Simulation summary

When Rh2PtGa (P4/mmm) (on the lattice of Rh2PtSn) is calculated with PBEsol, the lowest Γ-point phonon frequency excluding acoustic modes (imaginary reported as negative) is 84.37 cm⁻¹.